DFT results

| formula | symmetry | method | remark | average DOS within approximately ±0.2 eV of the Fermi level [states/eV per atom] | spin polarization around the Fermi energy [%] |
|---|---|---|---|---|---|
| MnNi<sub>2</sub>Zn | #139 | HSE06 | doubtful: the cells may be in different spin or electronic states, so their differences needn't come from the stated change | 0.277 | -9.89 |